{"compound": "orthorhombic Ba2Se3Zn", "space_group": "Pnma", "method": "r2SCAN meta-GGA", "bulk modulus K [GPa]": 39}
{"compound": "NaTaN2", "space_group": "Fd-3m", "method": "r2SCAN meta-GGA", "bulk modulus K [GPa]": 183}
{"compound": "cubic Be2Co", "space_group": "Fd-3m", "method": "r2SCAN meta-GGA", "bulk modulus K [GPa]": 165}
{"compound": "monoclinic C3NbTi5", "space_group": "C2/m", "method": "r2SCAN+rVV10", "bulk modulus K [GPa]": 154}